{"compound": "CuPt-ordered InGaP2", "space_group": "R3m, #160", "method": "r2SCAN", "density [g/cm³]": 4.46, "energy above competing phases [meV/atom]": 41, "cohesive energy [eV/atom]": 3.41}
{"compound": "tetragonal Y7ScPd40Sn8", "space_group": "I4/mmm, #139", "method": "r2SCAN", "density [g/cm³]": 9.75, "energy above competing phases [meV/atom]": 16, "cohesive energy [eV/atom]": 4.69, "states at Fermi level [per eV per atom]": 0.16}
{"compound": "orthorhombic Sr3Pt3Zn2", "space_group": "Cmcm, #63", "method": "r2SCAN", "density [g/cm³]": 8.79, "energy above competing phases [meV/atom]": 31, "cohesive energy [eV/atom]": 3.96, "states at Fermi level [per eV per atom]": 0.35}
{"compound": "orthorhombic MgCd2Se2S", "space_group": "Cmc2_1, #36", "method": "r2SCAN", "density [g/cm³]": 4.55, "energy above competing phases [meV/atom]": 34, "cohesive energy [eV/atom]": 3.01}
{"compound": "rhombohedral Cd2TeS", "space_group": "R3m, #160", "method": "r2SCAN+rVV10", "density [g/cm³]": 5.40, "energy above competing phases [meV/atom]": 52, "cohesive energy [eV/atom]": 2.66}
{"compound": "trigonal Hf6CN2", "space_group": "P-31m, #162", "method": "PBEsol", "density [g/cm³]": 13.26, "energy above competing phases [meV/atom]": 27, "states at Fermi level [per eV per atom]": 0.99}
{"compound": "orthorhombic La16MnO16Se3S8", "space_group": "Fmm2, #42", "method": "r2SCAN", "density [g/cm³]": 5.58, "energy above competing phases [meV/atom]": 84, "cohesive energy [eV/atom]": 6.36}
{"compound": "Zr2Tc3Si4", "space_group": "C2/c", "method": "r2SCAN", "density [g/cm³]": 7.17, "energy above competing phases [meV/atom]": -2, "cohesive energy [eV/atom]": 6.24, "states at Fermi level [per eV per atom]": 0.45}
{"compound": "tetragonal CsCl2F", "space_group": "P4/mmm, #123", "method": "r2SCAN+rVV10", "density [g/cm³]": 3.14, "energy above competing phases [meV/atom]": 10, "cohesive energy [eV/atom]": 2.67}
{"compound": "orthorhombic Sb(TeO3)Cl", "space_group": "Pnma, #62", "method": "r2SCAN+D4", "density [g/cm³]": 5.03, "energy above competing phases [meV/atom]": -17}
{"compound": "orthorhombic TlAgTe", "space_group": "Pnma, #62", "method": "r2SCAN", "density [g/cm³]": 8.55, "energy above competing phases [meV/atom]": -12, "cohesive energy [eV/atom]": 2.67}
{"compound": "rhombohedral Mg17Zn9RuO27", "space_group": "R3m, #160", "method": "r2SCAN", "density [g/cm³]": 4.98, "energy above competing phases [meV/atom]": 62, "cohesive energy [eV/atom]": 4.71}
{"compound": "Zn8Ta7VO28", "space_group": "Cm", "system": "no spin", "method": "r2SCANh", "density [g/cm³]": 6.52}
{"compound": "Fe3Zn2", "space_group": "I4/mmm", "method": "r2SCAN", "density [g/cm³]": 7.87, "energy above competing phases [meV/atom]": 59, "cohesive energy [eV/atom]": 3.35, "states at Fermi level [per eV per atom]": 0.71}
{"compound": "indium(III) phosphide", "method": "r2SCAN", "density [g/cm³]": 4.70, "energy above competing phases [meV/atom]": -281, "cohesive energy [eV/atom]": 3.27, "lab value": "density = 4810 kg/m³, or 4.81 g/cm³ (zincblende, 298 K), cohesive energy = 3.48 eV per atom"}
{"compound": "monoclinic BaZn(SeO3)2", "space_group": "P2_1/c, #14", "method": "r2SCAN", "density [g/cm³]": 4.61, "energy above competing phases [meV/atom]": -1, "cohesive energy [eV/atom]": 4.19}